Simulation summary

Compound; Space group; expt.; Functional; Heat of formation [eV atom⁻¹]
AlP; P42/mnm; AlP (zinc blende, F-43m): formation enthalpy -0.865 eV/atom (298 K); r²SCAN+rVV10; -0.65
intermetallic Ti7Mn8Sn5; I-4m2, No. 119; -; DFT-r2SCAN; -0.26